[DD-PBE0 on HSE06 geometries] monoclinic hafnium oxide in P21/c, nearest-neighbor Sn_Hf–Zr_Hf pair, charge -1, spin 1/2, about C1 symmetry, nucleus: Hf with 7 O at 2.06 to 2.23 Å, 4.0 Å from the atom with the most spin (remark: this charge is never the stable one; the isotropic part lacks core polarization): isotropic component of the ¹⁷⁷Hf hyperfine tensor = 7.17 MHz, ¹⁷⁷Hf anisotropic hyperfine parameter b (A∥ = a + 2b) = 0.80 MHz
[DD-PBE0 on HSE06 geometries] zircon-type hafnium silicate, point defect Sn_Hf, charge +1, spin 1/2, about C1 symmetry, nucleus: Hf with 8 O at 2.05 to 2.28 Å, 2.12 Å from the atom with the most spin (remark: the isotropic part lacks core polarization): isotropic component of the ¹⁷⁷Hf hyperfine tensor = -17.5 MHz, ¹⁷⁷Hf anisotropic hyperfine parameter b (A∥ = a + 2b) = -0.65 MHz
[r2SCAN on HSE06 geometries] HfZrO4 (HZO) in Pc, nearest-neighbor Al_Hf–H_i pair, polar orthorhombic phase, Hf and Zr in alternate (001) planes, charge -1, spin 1/2, about C1 symmetry, nucleus: Hf with 7 O at 2.06 to 2.34 Å, 3.28 Å from the atom with the most spin (remark: hardly checked against measurements for such a metal; this charge is never the stable one; the isotropic part lacks core polarization): isotropic component of the ¹⁷⁷Hf hyperfine tensor = -16.7 MHz, ¹⁷⁷Hf anisotropic hyperfine parameter b (A∥ = a + 2b) = 1.58 MHz
[PBEsol on HSE06 geometries] bixbyite indium oxide in Ia-3, nearest-neighbor Hf_In–O_i pair, charge 0, spin 1/2, on the In site with 6 O at a mean 2.19 Å, about C1 symmetry, nucleus: Hf with 7 O at 2.01 to 2.21 Å, part of the defect, 2.01 Å from the atom with the most spin (remark: this charge is never the stable one; the isotropic part lacks core polarization): isotropic component of the ¹⁷⁷Hf hyperfine tensor = -17.6 MHz, ¹⁷⁷Hf anisotropic hyperfine parameter b (A∥ = a + 2b) = -0.58 MHz